DFT results

Task: estimate the DFT-PBEsol result for LiSeO3F in C2/m (remark: doubtful).
Answer: hole conductivity effective mass (directional harmonic mean) 6.004 m0

Q: What does r²SCAN+D3(BJ)-ATM give for GaAgGeSe4 in I-4 (remark: doubtful)?
A: The hole conductivity effective mass (directional harmonic mean) is 1.247 m0.

Q: What does TASK give for magnesium molybdenum arsenide (Mg3MoAs4) in Pmn2_1 (remark: doubtful)?
A: The hole conductivity effective mass (directional harmonic mean) is 0.707 m0.

Q: What does DFT-PBEsol give for Sc2CdSeTe3 in P1?
A: The hole conductivity effective mass (directional harmonic mean) is 1.553 m0, the Hill shear modulus is 6.79 GPa, the aggregate Young's modulus Y (VRH) is 18.30 GPa, the ν_VRH is 0.348 and the longitudinal wave speed cL in a polycrystal is 2.487 km s⁻¹.

Task: estimate the vdW-DF-C09 result for MgMn2Se2Te in Imm2 (remark: not the ground state).
Answer: hole conductivity effective mass (directional harmonic mean) 0.325 m0 and maximum atom-resolved spin moment 4.562 μ_B

Q: What does r²SCAN+D4 give for Cs2TeF4Cl2 in I4/mmm?
A: The hole conductivity effective mass (directional harmonic mean) is 2.641 m0.

Task: estimate the DFT-PBEsol result for NaIrS2 in R-3m.
Answer: hole conductivity effective mass (directional harmonic mean) 0.915 m0, Hill shear modulus 38.34 GPa, aggregate Young's modulus Y (VRH) 98.25 GPa, c11 189.9 GPa and c12 62.83 GPa

Q: What does r²SCAN+SOC give for Li2MgCdBiSb in Pmm2?
A: The hole conductivity effective mass (directional harmonic mean) is 0.082 m0.

Task: estimate the r²SCAN+rVV10 result for Au2HgGeS2Se2 in C2.
Answer: hole conductivity effective mass (directional harmonic mean) 0.706 m0

Task: estimate the DFT-r2SCAN result for strontium magnesium oxide (SrMgO2) in P4/mmm.
Answer: hole conductivity effective mass (directional harmonic mean) 1.072 m0

Task: estimate the vdW-DF-C09 result for P2Te2S in R-3m.
Answer: hole conductivity effective mass (directional harmonic mean) 0.189 m0

Task: estimate the r²SCAN+D3(BJ) result for Ca2AsPS6 in R3.
Answer: hole conductivity effective mass (directional harmonic mean) 1.628 m0, highest Gamma-point phonon wavenumber of the calculated cell 572.9 cm-1 and enthalpy of mixing ΔH_mix from the R-3 end members CaPS3 and CaAsS3 3.061 meV/atom

Task: estimate the N12 result for GaInZnTe2Se2 in C2.
Answer: hole conductivity effective mass (directional harmonic mean) 0.197 m0, Hill shear modulus 18.74 GPa, aggregate Young's modulus Y (VRH) 47.12 GPa, highest Gamma-point phonon wavenumber of the calculated cell 223.4 cm-1, enthalpy of mixing ΔH_mix from the C2 end members ZnIn2Te2Se2 and ZnGa2Te2Se2 7.057 meV/atom and ν_VRH 0.257

Q: What does DFT-PBEsol give for lanthanum indium fluoride (LaInF6) in Fm-3m (remark: doubtful)?
A: The hole conductivity effective mass (directional harmonic mean) is 1.478 m0.

Task: estimate the vdW-DF-C09 result for cadmium mercury zinc selenide (Cd2HgZn3Se6) in P3m1.
Answer: hole conductivity effective mass (directional harmonic mean) 0.176 m0

Task: estimate the DFT (LDA) result for BeBaSbH in P3m1.
Answer: hole conductivity effective mass (directional harmonic mean) 1.161 m0

Q: What does r²SCAN+SOC give for HfCs2BrI5 in I4mm?
A: The hole conductivity effective mass (directional harmonic mean) is 0.735 m0.

Task: estimate the DFT-r2SCAN result for RbHCl2 in I4/mcm (remark: doubtful).
Answer: hole conductivity effective mass (directional harmonic mean) 1.578 m0

Task: estimate the r²SCAN+rVV10 result for calcium lutetium lithium sulfide (CaLuLiS3) in C2/m.
Answer: hole conductivity effective mass (directional harmonic mean) 0.626 m0

Task: estimate the DFT-r2SCAN result for ZnSrBaO2Br2 in Cm (remark: doubtful).
Answer: hole conductivity effective mass (directional harmonic mean) 2.270 m0

Task: estimate the DFT-r2SCAN result for SnPb3Se2S2 in C2/m (remark: doubtful).
Answer: hole conductivity effective mass (directional harmonic mean) 0.110 m0

Q: What does DFT-r2SCAN give for Lu2TeH4 in R-3m?
A: The hole conductivity effective mass (directional harmonic mean) is 0.132 m0, the Hill shear modulus is 61.82 GPa, the aggregate Young's modulus Y (VRH) is 148.8 GPa, the c11 is 178.1 GPa and the c12 is 41.36 GPa.

Q: What does DFT (LDA) give for cadmium silver chloride (CdAgCl3) in P-31m (remark: doubtful)?
A: The hole conductivity effective mass (directional harmonic mean) is 1.103 m0.

Q: What does SCAN+rVV10 give for Cs2AsF5 in I4mm (remark: doubtful)?
A: The hole conductivity effective mass (directional harmonic mean) is 6.915 m0.